Calculated properties

Compound & Space group & Case & Functional & Remark & Result \\
\hline
the aqueous cleavage of the Ga-N bond of Ga(OH)2(H2O)-NHGa(OH)2(H2O) (a cluster model of GaN) by NH3 & - & 3 further explicit waters, etchant at 1 mol/L, a path on which the metal first binds the new group & PBE0-D3(BJ)/SMD//B3LYP-D4 & this method missed its lab check; includes the metal's uptake of water; the metal may hold too few waters; forms with a further bridge, which can be much lower, were left out & Gibbs free energy of the reactant complex relative to the separated reactants at 25 °C -26.5 kJ mol⁻¹; Gibbs free energy change at 25 °C from the separated reactants to transition state 1 (Ga-N bond-forming step) 16.9 kJ mol⁻¹; ΔG(INT) relative to isolated reactants (bond unbroken, new metal-bound group other than H₂O, T = 25 °C) -21.2 kJ mol⁻¹; G(TS2) − G(separated reactants) for the Ga–N bond-breaking step at 25 °C 36.1 kJ mol⁻¹; ΔG of the product complex vs. separated reactants (25 °C) -33.6 kJ mol⁻¹ \\
β-Si3N4(0001) with 6.0 NH2 and 6.0 NH per nm² & - & reaction N-HfCl2(NH2)* + NH3 → N-HfCl(NH2)2* + HCl (co-reactant's ligand exchange; following N-H* + HfCl4 → N-HfCl3* + HCl and then N-HfCl3* + NH3 → N-HfCl2(NH2)* + HCl; the grafted Hf is bonded to one N and three NH2 of the surface), 1.50 nm² cell & transition-state theory on rev-vdW-DF2//r2SCAN+rVV10 & r2SCAN+rVV10 missed its lab check on barriers; the products lie above the transition state & log10 k (s⁻¹) for barrier crossing starting from an intermediate, 300 °C 3.8; log10 k (s⁻¹) for barrier crossing starting from an intermediate, 400 °C 5.1 \\
Cd-doped monoclinic Hf0.5Zr0.5O2 (P21/c) with Cd on 9.38% of cation sites and charge-compensating vacancies on 4.69% of O sites & - & stress-free, one quasi-random Zr15Hf14Cd3O61 cell & DFT (PBEsol) & not checked against measurements & shortest cell edge in the pseudocubic setting 5.146 Å; intermediate pseudo-cubic cell parameter 5.168 Å; longest cell edge in the pseudocubic setting 5.299 Å \\
sublimation 1/3 Cu3(C5ClF6N2)3(s) → CuC5ClF6N2(g) (C5ClF6N2 has SMILES FC(F)(F)c1n[n-]c(C(F)(F)F)c1Cl) & - & molecular crystal, space group P-1, 2 formula units per primitive cell, an ordered model of a disordered crystal & r2SCAN+rVV10//rev-vdW-DF2 & the same calculation in rev-vdW-DF2 missed its lab check on differences between like compounds & sublimation energy excluding zero-point and thermal contributions 331.7 kJ mol⁻¹; latent heat of sublimation at 298 K, estimated by subtracting 2RT from the static energy 326.7 kJ mol⁻¹ \\
the gas-phase dissociative ionization e⁻ + Mg(NCO)2 → Mg(NCO)⁺ + NCO + 2 e⁻ & - & - & r2SCAN-D4//ωB97X-D3(BJ) & not checked against measurements & thermodynamic energy threshold E_thr at 0 K 12.40 eV \\
clean Si(111)-2×2 with adatoms & - & reaction SiHCl3(g) → SiCl3* + H* (dissociative adsorption; SiCl3 goes to the Si rest atom and H to the Si adatom) at an adatom and the nearest rest atom (bare Si and bare Si), 1.54 nm² cell & rev-vdW-DF2//r2SCAN+rVV10 & not checked against measurements & E(pre-reaction complex) − E(surface) − E(gas-phase reactant) -0.47 eV; ΔE from reactants at infinite separation to product -2.04 eV \\
aqueous cleavage of the P-O bond of PO(OH)2-OPO(OH)2 (a cluster model of phosphosilicate glass) by HF with H3O⁺ & - & 3 further explicit waters, etchant at 1 mol/L, its parts already together, associative path & r2SCAN-D4/SMD//B3LYP-D4 & this method missed its lab check & Gibbs free energy of the reactant complex relative to the separated reactants at 25 °C -19.0 kJ mol⁻¹; Gibbs activation energy ΔG‡ of TS1 measured from the separate reactants (3 H transfers with formation of the P-F bond, 25 °C) 52.4 kJ mol⁻¹; ΔG(INT1, adduct) at 25 °C relative to separated reactants 47.0 kJ mol⁻¹; Gibbs free energy of the second intermediate (adduct) relative to the separated reactants at 25 °C 20.6 kJ mol⁻¹; Gibbs free energy change from the isolated reactants to the third transition state (coupled P-O cleavage and H transfer) at 25 °C 24.4 kJ mol⁻¹; ΔG of the product complex vs. separated reactants (25 °C) -44.0 kJ mol⁻¹ \\
organosilicate glass (SiCOH) with 25% of its bridges as Si-CH2-Si (Si32C16O48H32 model) & - & one CO2 molecule, at one cell's lowest site, centred 2.9 Å from the nearest atom of the undisturbed glass, closest contact O to H 2.66 Å & rev-vdW-DF2 on r2SCAN+rVV10 geometries & not checked against measurements; the glass is a bond-switching model & solution energy E_sol (gas-phase reference, negative = bound) -0.38 eV \\
4H-SiC & - & Ru_Si, 4H polytype, hexagonal (h) Si site, neutral, averaged over directions & PBEsol (partly with r2SCAN force constants) + T-matrix and Boltzmann transport & the same calculation in r2SCAN missed its lab check; from a small supercell, whose images affect the defect strongly & defect concentration nd that lowers κL by 10% at 300 K 1.1e+18 per cm³; defect concentration nd that lowers κL by 50% at 300 K 4.6e+19 per cm³ \\
gaseous WCl5(OH)⁻ & - & doublet, anion of: pentachloro(hydroxo)tungsten & ωB97X-D3(BJ) & - & maximum Cl-W-O angle 168 deg \\
Ta2N & P-31m & hydrogen hopping between interstitial positions, no tunneling, in the fastest direction, within the (001) plane, under 1 bar of H2, as if the solution stayed dilute and no compound formed & r2SCAN+rVV10 + harmonic transition-state theory on rescaled r2SCAN geometries and vibrations & not checked against measurements; reaching this path from the most stable site may cost more & log10 P (permeability in atoms/m/s, T = 100 °C) 8.5; log10 P (permeability in atoms/m/s, T = 400 °C) 13.1; log10 P (permeability in atoms/m/s, T = 800 °C) 15.2 \\
decomposition of surface-bound CH3CH2I to surface-bound CH2CH2I and hydrogen adatom on Ni(111) & - & - & rev-vdW-DF2 & not checked against measurements & energy change of the surface reaction, each species adsorbed on its own 0.75 eV \\